{"formula": "AlSc", "sg": "Pm-3m", "case": "Cr impurity, rich limits set by the pure elements or spontaneous vacancies, ignoring other compounds", "xc": "PBEsol on r2SCAN geometries", "remark": "the same calculation in r2SCAN missed its lab check; this route is in doubt", "equilibrium activation energy of diffusion by Sc vacancies, from its most stable site (Sc-rich) [eV]": 4.11, "equilibrium activation energy of diffusion by Al vacancies, from its most stable site (Sc-rich) [eV]": 3.32, "equilibrium activation energy of diffusion by Sc vacancies, from its most stable site (Al-rich) [eV]": 1.89, "equilibrium activation energy of diffusion by Al vacancies, from its most stable site (Al-rich) [eV]": 4.84}